r²SCAN predicts that the (221) surface of Ba4Ir3Si20 (space group Pm-3n) (remark: perhaps lowered by a distortion) has a surface energy σ of 0.93 J/m^2.
r²SCAN gives the (0001) surface of CaPb3Ru4O14 (space group R-3m) a surface energy σ of 1.06 J/m^2.
r2SCAN+rVV10 gives a (112)-oriented surface of tetragonal yttrium copper arsenide (YCuAs$_2$) (space group P4/nmm, #129) a surface energy σ of 1.19 J/m^2.
r²SCAN predicts that a (100)-oriented surface of monoclinic indium aluminum fluoride (InAlF$_4$) (space group Cc, #9) has a surface energy σ of 0.14 J/m^2.
r²SCAN gives the trigonal Zr$_4$O$_2$N$_3$ (0001) surface (space group P$\bar{3}$m1, #164) a surface energy σ of 0.03 J/m^2.
r²SCAN predicts that a (30$\bar{1}$)-oriented surface of monoclinic magnesium gallium aluminum oxide (MgGa$_2$Al$_2$O$_7$) (space group P2$_1$/m, #11) has a surface energy σ of 1.45 J/m^2.
r²SCAN predicts that the monoclinic BaAg$_2$GeSeS$_3$ (001) surface (space group Cm, #8) (remark: may be polar) has a surface energy σ of 0.66 J/m^2.
r²SCAN predicts that a (001)-oriented surface of tetragonal titanium gallium nitride (Ti$_3$Ga$_2$N$_2$) (space group I4/mmm, #139) has a surface energy σ of 0.72 J/m^2.